- Co3CeB2 [P6/mmm, no. 191], neutral vacant Ce site (VCe), 36-atom supercell, elemental reference states: PBEsol E_f 3.53 eV
- NiAs-type SnIr: r2SCAN+D3(BJ)-ATM density of states N(E) averaged over approximately E_F ± 0.4 eV 0.390 states/eV per atom
- Hf2Al2Ti2C5 [R-3m, no. 166], neutral Hf on the Al site (HfAl), 33-atom supercell, elemental reference states: vdW-DF (remark: doubtful: it includes the strain energy of another functional's geometry) E_f 0.89 eV
- Cu10MgSr [Pmmm, no. 47], neutral vacant Cu site (VCu) (site 2 of 5), 24-atom supercell, elemental reference states: r2SCAN E_f 1.09 eV
- Al3AgSc3Ge2 [P31m, no. 157], neutral Sc on the Al site (ScAl), supercell of 27 atoms: r2SCAN average outward relaxation of the first-neighbor shell around the defect 0.034 Å, maximum host-atom displacement 0.175 Å
- (11-20) Cu4ScP2 surface [R-3m, no. 166], 5.9 Å thin film: HSE06 (remark: doubtful: it includes the strain energy of another functional's geometry) surface formation energy 1.21 J/m²
- (001) Pd5Fe2 surface [C2/c, no. 15], 7.0 Å thin film: PBEsol work function 4.75 eV
- MgCu2SnSe4 [P-42m], I substituting for Se, 1 in 16: r2SCAN substitution energy E_sub 0.73 eV
- L12 Fe3Pt [Pm-3m]: PBEsol+DMFT largest long-lived d-shell local moment in the paramagnetic state 1.933 μB, max. d-shell μ_inst 2.470 μB
- (110) BaKSb surface [F-43m, no. 216], 17.3 Å thin film: HISS EA 1.98 eV
- ordered ZnSe0.5Te0.5 [P3m1, no. 156], Cl-on-Te substitution (ClTe) (site 3 of 4), 1/12 substitution: r2SCAN calculated largest E_g near the Fermi energy 1.134 eV, calculated electronic gap between occupied and empty levels 0.000 eV [expt.: undoped ZnSe0.5Te0.5 (alloy, F-43m): band gap = 2.12 eV]
- (010) IrSr2Ge surface [Amm2, no. 38], 11.8 Å thin film: HSE06 calculated band gap 0.00 eV
- scheelite-type BaMoO4 [I41/a], Cd substituting for Mo, 1 in 4: HSE06 lattice parameter a 5.732 Å, unit cell dimension c 13.02 Å, mean distance between the dopant and its 4 nearest neighbours 2.152 Å, relative variation of the volume per atom 5.687 %
- (110) NbNiO4 surface [I4_1md, no. 109], 9.3 Å thin film: HSE06 maximum atom-resolved spin moment 1.026 μB
- W4VTa [P4/mmm, no. 123]: r2SCAN E_f -0.10 eV atom⁻¹
- CdPb2SeTe2 [Imm2, no. 44]: r2SCAN (remark: doubtful: the gap is so narrow that the bands may be crossed or inverted) calculated band gap 0.02 eV
- LiTaNb2O8 [P-1]: r2SCAN (remark: doubtful) electron effective mass 2.32 mₑ
- (101) MgBa8 surface [I4/mmm, no. 139], 9.0 Å thin film: PBEsol work function 2.37 eV
- (10-10) Sn6CuAu2Ni3 surface [P-31m, no. 162], 6.1 Å thin film: PBEsol work function 4.40 eV
- La2AsTe [P4/mmm, no. 123]: r2SCAN lattice parameter a 4.491 Å, unit cell dimension c 6.340 Å
- (100) HgCd2Te3 surface [Pmn2_1, no. 31], 6.9 Å thin film: HSE06 calculated band gap 1.92 eV
- PtY2As2, (11-20)-cut slab, thickness t ≈ 8 Å (ordered-cell indices), Pd substitution at the outermost Pt sites: HISS calculated band gap 0.58 eV
- Ag2TaHf5 [P-4m2, no. 115]: HSE06 calculated band gap 0.00 eV
- BeCs4AsP [R3m, no. 160]: r2SCAN E_f -0.54 eV atom⁻¹